Simulation summary

Task: estimate the PBEsol result for Zr₂FeIr₂CoGa₂ (space group P-4m2, no. 115).
Answer: density of states N(E) averaged over approximately E_F ± 0.2 eV 0.333 states/eV per atom, degree of spin polarisation around E_F -6.12 %, Hill-averaged shear modulus G_H 69.01 GPa, E_VRH 186.1 GPa, second-order elastic constant C11 310.5 GPa and second-order elastic constant C12 127.1 GPa

Q: What does r2SCAN+D3(BJ) give for TiPtSe₄ (space group P2/m, no. 10) (pressure: 1.5 GPa)?
A: The density of states N(E) averaged over approximately E_F ± 0.2 eV is 0.177 states/eV per atom.

Q: What does rev-vdW-DF2 give for 2H-VS₂?
A: The density of states N(E) averaged over approximately E_F ± 0.2 eV is 0.561 states/eV per atom, the degree of spin polarisation around E_F is -34.88 %, the Hill-averaged shear modulus G_H is 28.97 GPa, the E_VRH is 72.98 GPa, the highest spin magnetic moment among all atomic sites is 0.701 μB and the E − E_1T is -2.87 meV atom⁻¹.

Task: estimate the r2SCAN+SOC result for InPd₆Te (space group P4/mmm, no. 123) (uniaxial strain ∥ [110]: +2%, transverse dimensions constant).
Answer: density of states N(E) averaged over approximately E_F ± 0.2 eV 0.464 states/eV per atom, elastic strain energy 4.122 meV atom⁻¹ and σ (uniaxial, tension positive) 3.884 GPa

Q: What does SOGGA11 give for Mo2NiPt (space group Pmm2) (at 2 GPa)?
A: The density of states N(E) averaged over approximately E_F ± 0.2 eV is 0.839 states/eV per atom and the Fermi-surface average of v_F is 3.244 10⁵ m/s.

Task: estimate the LDA result for Ta5Ru (space group Cmmm) (+3% shear strain between [010] and [100]).
Answer: density of states N(E) averaged over approximately E_F ± 0.2 eV 0.738 states/eV per atom

Q: What does PBEsol give for Ti₃Si₄Ge₂ (space group C2, no. 5)?
A: The density of states N(E) averaged over approximately E_F ± 0.2 eV is 0.410 states/eV per atom.

Q: What does LDA give for Pd₂Te₃ (space group R-3, no. 148)?
A: The density of states N(E) averaged over approximately E_F ± 0.2 eV is 0.514 states/eV per atom.

Task: estimate the LDA result for Ba₂IrCuAl₄ (space group Amm2, no. 38).
Answer: density of states N(E) averaged over approximately E_F ± 0.2 eV 0.559 states/eV per atom

Task: estimate the r²SCAN result for Pd₃Ni₇ (space group C2/m, no. 12).
Answer: density of states N(E) averaged over approximately E_F ± 0.2 eV 1.188 states/eV per atom, degree of spin polarisation around E_F -77.58 % and highest spin magnetic moment among all atomic sites 0.916 μB

Task: estimate the r²SCAN result for IrIn₂ (space group Fm-3m, no. 225).
Answer: density of states N(E) averaged over approximately E_F ± 0.2 eV 0.471 states/eV per atom, Fermi-surface average of v_F 8.642 10⁵ m/s, Hill-averaged shear modulus G_H 35.45 GPa, E_VRH 96.90 GPa, second-order elastic constant C11 166.4 GPa and second-order elastic constant C12 98.36 GPa

Task: estimate the LDA result for NiCo₃ (space group P4/mmm, no. 123).
Answer: density of states N(E) averaged over approximately E_F ± 0.2 eV 1.466 states/eV per atom, degree of spin polarisation around E_F -78.01 % and highest spin magnetic moment among all atomic sites 1.683 μB